Calculated properties

PBEsol ΔSCF on r2SCAN geometries gives a vacancy of O next to interstitial H in rhombohedral LaAlO3 (R-3c) (charge +1, atom: O with 2 Al at 1.88 to 1.93 Å and 4 La at 2.59 to 2.81 Å, 2.6 Å from the defect) (remark: such values missed their lab check; the H fills the vacancy) a core-level O 1s binding-energy shift (relative to the perfect crystal) of 0.21 eV.